{"compound": "BaAuPbSn intermetallic", "space_group": "Cmcm, No. 63", "method": "DFT (PBEsol)", "energy of formation [eV/atom]": -0.57}
{"compound": "WNaO2N", "space_group": "P4mm, No. 99", "method": "r2SCAN meta-GGA", "net moment [μB/atom]": 0.00}
{"compound": "ThBeSn intermetallic", "space_group": "P63/mmc, No. 194", "method": "r2SCAN meta-GGA", "density [g/cm³]": 8.82, "energy above competing phases [meV/atom]": -4, "cohesive energy [eV/atom]": 4.81, "states at Fermi level [per eV per atom]": 0.19}
{"compound": "lithium magnesium fluoride (Li2MgF4)", "space_group": "C2/m, No. 12", "method": "a learned potential, harmonic, on a structure that the potential relaxed and DFT didn't", "lowest optical phonon at Γ (negative if imaginary) by a learned potential [cm⁻¹]": 59, "highest phonon at Γ without the LO shift by a learned potential [cm⁻¹]": 614, "lowest phonon among the waves that double the cell (negative if imaginary) by a learned potential [cm⁻¹]": 74, "most imaginary phonon (negative, or 0 if there is none) by a learned potential [cm⁻¹]": 0, "top of the phonon spectrum by a learned potential [cm⁻¹]": 698, "mean phonon frequency by a learned potential [cm⁻¹]": 346}
{"compound": "Sn3SeS2", "space_group": "P213, No. 198", "method": "r2SCAN meta-GGA", "volume [Å³/atom]": 28.1}
{"compound": "thorium copper silicide (Th2CuSi3)", "space_group": "P-6m2, No. 187", "method": "DFT (PBEsol)", "volume [Å³/atom]": 19.6}
{"compound": "lithium tantalum sulfide (LiTa2S4)", "space_group": "P-3m1, No. 164", "method": "r2SCAN meta-GGA", "energy of formation [eV/atom]": -1.35}
{"compound": "InCr3Se6", "space_group": "R-3", "method": "r2SCAN meta-GGA", "hole mass in the heaviest direction [mₑ]": 1.26, "holes' distance to the next band at their edge [eV]": 0.30, "electrons' least distance to the next band, among the states near their edge [eV]": 0.66, "holes' least distance to the next band, among the states near their edge [eV]": 0.20}
{"compound": "AlZnAsTe", "space_group": "R3m, No. 160", "method": "r2SCAN+rVV10", "volume [Å³/atom]": 25.2}
{"compound": "spinel Fe2GeO4", "method": "r2SCAN+U", "net moment [μB/atom]": 0.00}
{"compound": "Li2PtAg2 intermetallic", "space_group": "R-3m, No. 166", "method": "r2SCAN meta-GGA", "phonon-limited resistivity at 300 K along the best direction in r2SCAN [μΩ cm]": 2.91, "ratio of the highest to the lowest resistivity by direction in r2SCAN": 6.59, "phonon-limited resistivity at 77 K by Ziman's formula in r2SCAN [μΩ cm]": 0.73, "rise of the phonon-limited resistivity with temperature at 300 K in r2SCAN [% per K]": 0.362, "Drude lifetime of the electrons at 300 K in r2SCAN [fs]": 23.7, "plasma energy in r2SCAN [eV]": 7.13}
{"compound": "BaCa2Bi2 intermetallic", "space_group": "P-3m1, No. 164", "method": "HSE06 with spin-orbit coupling", "band gap with spin-orbit coupling in HSE06 [eV]": 1.18, "spin splitting at the valence edge in HSE06 [meV]": 0.000, "Rashba coefficient of the valence edge in HSE06 [eV Å]": 0.00, "spin splitting at the conduction edge in HSE06 [meV]": 0.000, "Rashba coefficient of the conduction edge in HSE06 [eV Å]": 0.00, "valley splitting of the valence edge in HSE06 [meV]": 0.000}
{"compound": "As2Kr", "space_group": "P63/mmc, No. 194", "method": "r2SCAN+D4", "mean electron mass [m_e]": 0.34}
{"compound": "Pr2O2Se", "space_group": "Amm2, No. 38", "method": "HSE06 hybrid DFT", "remark": "4f levels left out", "calculated band gap [eV]": 3.26}
{"compound": "HgTaS2", "space_group": "P63/mmc", "method": "rev-vdW-DF2", "volume [Å³/atom]": 21.8}
{"compound": "BaRhPd intermetallic", "space_group": "Imma, No. 74", "method": "r2SCAN, from the optical spectrum", "plasma energy of the free electrons [eV]": 3.71}